(10-1) YCo3O6 surface (space group C2/m, monoclinic), outermost layer 3 O, subsurface YCo3, from the bulk band edges | DFT-HSE06 | electron affinity: 2.41 eV
LaYV2O8 (space group I-4m2), (101) surface, ending in Y over 2 O, from the bulk band edges | DFT-HSE06 | electron affinity: 2.43 eV
(100) Sc2ZrMoO8 surface (space group Cmmm, orthorhombic), outermost layer O, subsurface O, from the bulk band edges | DFT-HSE06 | electron affinity: 5.25 eV
(20-1) Ca2WO5 surface (space group C2, monoclinic), outermost layer Ca, subsurface O, from the bulk band edges | DFT-HSE06 | electron affinity: 1.25 eV
(0001) Bi2GeTe4 surface (space group R-3m, rhombohedral), outermost layer Te, subsurface Bi, from the bulk band edges | DFT-HSE06 | electron affinity: 4.17 eV
Mg3CdTe4 (space group P-43m), (100) surface, ending in Mg (out of MgCd) over 2 Te, from the bulk band edges | DFT-HSE06 | electron affinity: 4.54 eV
(001) monoclinic MnSb2S4 surface, outermost layer S, subsurface Sb, from the bulk band edges | DFT-HSE06 | electron affinity: 3.45 eV
(010) YWO4 surface (space group Cmmm, orthorhombic), outermost layer O, subsurface YWO2, from the bulk band edges | DFT-HSE06 | electron affinity: 4.15 eV
SrMnO(BO3) (space group Pnma, orthorhombic), (100) surface, outermost layer O, subsurface B, from the bulk band edges | DFT-HSE06 | electron affinity: 2.97 eV
(100) Gd2OSe2 surface (space group Pnma, orthorhombic), outermost layer Se, subsurface Gd, from the bulk band edges | DFT-r2SCAN | electron affinity: 3.23 eV
(100) Ba2InSbSe5 surface (space group Cmc21, orthorhombic), outermost layer Ba2InSbSe5, subsurface Ba2InSbSe5, from the bulk band edges | DFT-HSE06 | electron affinity: 3.28 eV
(011) V2O3 surface (space group Iba2, orthorhombic), outermost layer O, subsurface VO, O and 2 V, from the bulk band edges | DFT-HSE06 | electron affinity: 2.73 eV